compound, space group, system, method, remark, result
HgNi₆Mn, P4/mmm, -, r2SCAN, -, density of states within about 0.2 eV of the Fermi energy 0.663 states/eV per atom; spin polarization near the Fermi level -50.62 %; largest atomic spin magnetic moment 3.637 μ_B
GaSc₂Sb, Cmcm, under uniaxial strain of -1.2% in the [001] direction, SOGGA, -, density of states within about 0.2 eV of the Fermi energy 0.514 states/eV per atom
Bi₂Eu₂Yb₂O, I4/mmm, -, r2SCAN, "doubtful: the average over energy may be far from the value at the Fermi level itself, and can even change the other way", density of states within about 0.2 eV of the Fermi energy 0.536 states/eV per atom
V7Ru, I4/mmm, -4.5% uniaxial strain along [001], HSE06, -, density of states within about 0.2 eV of the Fermi energy 0.703 states/eV per atom; total energy per atom referenced to zero strain 13.12 meV per atom; applied uniaxial stress (σ > 0 for tension) -8.918 GPa
Cu₃RuNi, Imm2, -, r²SCAN+rVV10, -, density of states within about 0.2 eV of the Fermi energy 0.880 states/eV per atom
AlMnRuZr, F-43m, under uniaxial strain of +1.6% in the [001] direction, r2SCAN, -, density of states within about 0.2 eV of the Fermi energy 0.776 states/eV per atom; Fermi velocity averaged over the Fermi surface 2.762 10⁵ m/s; spin polarization near the Fermi level -32.80 %; largest atomic spin magnetic moment 3.410 μ_B
tantalum, Im-3m, -, TPSS, -, density of states within about 0.2 eV of the Fermi energy 1.350 states/eV per atom; Fermi velocity averaged over the Fermi surface 5.886 10⁵ m/s
Li₂Au, Immm, -, HSE06, -, density of states within about 0.2 eV of the Fermi energy 0.221 states/eV per atom; Fermi velocity averaged over the Fermi surface 9.666 10⁵ m/s
In₅Zr₄Zn, P4/mmm, -, vdW-DF3-opt2, -, density of states within about 0.2 eV of the Fermi energy 0.593 states/eV per atom
delta-Al₃Pd₂, -, -, WC, -, density of states within about 0.2 eV of the Fermi energy 0.233 states/eV per atom
Al₄CuNiRh₂, Amm2, cell parameters taken from Co₂NiCuAl₄, LDA, -, density of states within about 0.2 eV of the Fermi energy 0.358 states/eV per atom
MoNbTa₄, Amm2, -, LDA, -, density of states within about 0.2 eV of the Fermi energy 1.171 states/eV per atom
SnMo₂C, R3m, -, r2SCAN, -, density of states within about 0.2 eV of the Fermi energy 0.677 states/eV per atom; Fermi velocity averaged over the Fermi surface 4.092 10⁵ m/s
Ti₃AgNiRh, Amm2, cell parameters taken from RhNiAgAl₃, vdW-DF, -, density of states within about 0.2 eV of the Fermi energy 1.253 states/eV per atom
Ni5GaP, P4/mmm, "+1.6% biaxial strain in the (100) plane, other dimensions held", r2SCAN, -, density of states within about 0.2 eV of the Fermi energy 0.180 states/eV per atom; total energy per atom referenced to zero strain 7.975 meV per atom; mean in-plane stress (negative in compression) 6.784 GPa
Rh₂Ta, Cmmm, (100) in-plane biaxial strain of +0.75%, r2SCAN, -, density of states within about 0.2 eV of the Fermi energy 0.468 states/eV per atom; total energy per atom referenced to zero strain 1.841 meV per atom; mean in-plane stress (negative in compression) 2.674 GPa